Computed values

When a neutral B interstitial in VS (space group P-6m2) (36-atom cell) is calculated with r²SCAN-L, the density of states N(E) averaged over approximately E_F ± 0.4 eV is 0.744 states/eV per atom.
When VSe₂ (vanadium(IV) selenide) (space group Cmcm) is calculated with r²SCAN+D3(BJ), the volume per atom is 20.4 Å^3/atom.
We ran N12 on the (110) surface of Sc3ZnAl2 (space group P4/mmm) (9.3 Å film) and found that its density of states N(E) averaged over approximately E_F ± 0.2 eV is 0.780 states/eV per atom.
When substitutional Ge on the In site (Ge_In) (next to 1 P and 3 Sb) in In₂Al₃P₃Sb₂ (space group R3m) (substitution level 1/8) is calculated with OFR2 (remark: doubtful: it includes the strain energy of another functional's geometry), the ΔE_sub is 0.79 eV.
When a (100)-oriented Hf₈Si surface (space group I4/mmm) (slab thickness = 18.6 Å) is calculated with r²SCAN+SOC, the density of states N(E) averaged over approximately E_F ± 0.2 eV is 0.911 states/eV per atom.
When RhPtGe (space group F-43m) is calculated with r²SCAN+SOC, the density of states N(E) averaged over approximately E_F ± 0.2 eV is 0.353 states/eV per atom and the average v_F is 8.144 10⁵ m/s.
We ran r²SCAN+D3(BJ) on a neutral O vacancy (site 2 of 4) in AgSO4 (space group P-1) (36-atom cell) and found that its density of states N(E) averaged over approximately E_F ± 0.4 eV is 0.282 states/eV per atom.
When VCrMoMn3 (space group I4/mmm) is calculated with r2SCAN (remark: doubtful), the electron spin polarization in an energy window around E_F is 6.68 % and the largest on-site spin moment is 3.442 μB.
When a (100)-oriented Ti₃Co surface (space group Imm2) (slab thickness = 4.3 Å) is calculated with PBEsol, the density of states N(E) averaged over approximately E_F ± 0.2 eV is 1.351 states/eV per atom, the electron spin polarization in an energy window around E_F is -2.82 % and the largest on-site spin moment is 0.479 μB.
When AlGa₅N₅P (space group P1) is calculated with r2SCAN, the photon energy at which the absorption coefficient reaches 10 μm⁻¹ is 3.829 eV, the optical reflectance for 589 nm light is 20.48 %, the real part of the complex refractive index at 589 nm is 2.645, the 589 nm extinction coefficient is 0.131, the real part of the complex refractive index at 193 nm is 2.736 and the 193 nm extinction coefficient is 1.530.
When the (111) surface of Rh6Al2B (space group Fm-3m) (18.0 Å film) is calculated with HSE06 (remark: doubtful: it includes the strain energy of another functional's geometry), the surface energy σ is 1.97 J m-2.
When substitutional Mg on the In site (Mg_In) in Ni₃InSn₂ (space group P6/mmm) (substitution level 1/6) is calculated with HSE06, the ΔE_sub is -0.01 eV.